Mg$_{2}$ScAl$_{3}$O$_{8}$ [Cm] by HSE06 hybrid DFT -> computed minimum direct band gap 5.361 eV, directional harmonic mean hole mass ⟨1/m$_{h}$*⟩⁻¹ 1.498 m0
AlSiS [R$\bar{3}$m], ε$_{biax}$ = +1.5% in the (0001) plane by DD-PBE0 -> computed minimum direct band gap 2.214 eV